Computed values

PBEsol on HSE06 bands with spin–orbit coupling predicts that HfSnS4 in P-3m1 (+0.5% biaxial strain in the (0001) plane) (remark: doubtful) has a hole mobility at 300 K (normal to the strained plane) of 29.09 cm²/(V s).